First-principles data

## BaNiOSe [Cmcm], +0.5% uniaxial strain along [100]
DFT (PBE) results
volume: 20.6 Å^3/atom

## Li2NbBiO6 [R3, No. 146]
DFT (PBE) results
me*: 0.67 mₑ

## hexagonal K3Sb, P = 4.5 GPa
WC results
computed VBM–CBM gap: 0.72 eV
measured: K3Sb (α, P63/mmc) at ambient pressure: band gap = 1.1 eV

## ZnSc2S4, atomically thin sheet, with the lattice vectors of ZnIn2S4
HSE03 results
remark: doubtful
work function Φ: 6.96 eV